First-principles data

HSE06-D3(BJ)//r2SCAN+rVV10 gives the reaction Si-H* + SiMe3(NMe2) → Si-SiMe3* + HNMe2 (SiMe3(NMe2) = (dimethylamino)trimethylsilane) on Si(100) (2×1) reconstructed surface with every dimer atom capped by one H (cell footprint 1.18 nm²) (remark: r2SCAN+rVV10 missed its lab check on barriers) an activation energy from the adsorbed state of 1.08 eV and an ETS relative to the separated reactants of 0.53 eV.